Computed values

| Formula | Space group | Case | Functional | Remark | Result |
|---|---|---|---|---|---|
| trigonal Bi2Ge2S5 | P-3m1, No. 164 | 2D slab, 2 layers | rVV10 | - | computed smallest direct gap 0.714 eV |
| orthorhombic In2O8SnTe | Cmmm, No. 65 | (010) surface, 10.5 Å film | DFT (r2SCAN) | - | surface energy 0.67 J/m² |
| orthorhombic AuBaCuP4 | Fdd2, No. 43 | - | DFT (PBEsol) | doubtful: the gap is so narrow that the bands may be inverted | mean electron mass 0.23 electron masses |
| hexagonal GePtSnTi6 | P-6, No. 174 | - | optB86b-vdW | doubtful: it includes the strain energy of another functional's geometry | energy of formation -0.55 eV per atom |
| trigonal Sn2Sr | P-3m1, No. 164 | point defect Bi_Sn, 1 in 18 | DFT (r2SCAN) | - | substitution energy 0.60 eV |
| BaIn3Mg | - | (100) surface slab, about 7 Å thick, with Tl for the outermost In | optPBE-vdW | - | density of states within about 0.2 eV of the Fermi level 0.758 states/eV per atom |
| In2Ga2BAs5 | R3m | (11-20) surface, 6.0 Å film | DFT (r2SCAN) | - | mean distance to the nearest neighbour 2.342 Å; distance between the film's outermost nuclei 4.935 Å; shortest distance between two atoms 1.748 Å |
| trigonal HfSe8Te2Ti4 | P-3m1, No. 164 | point defect Zr_Ti (site 1 of 2), 1 in 12 | r²SCAN+D3(BJ) | - | substitution energy -0.77 eV |